First-principles data

| formula | space group | functional | hole effective mass (harmonic mean over directions) [m₀] |
|---|---|---|---|
| YLuTa2O8 | P2 | SCAN | 1.968 |